Formula	Symmetry	Theory	Theoretical band gap [eV]
tetragonal ordered SrHf₀.₅Zr₀.₅O₃	P4/mmm	HSE06@PBE	5.3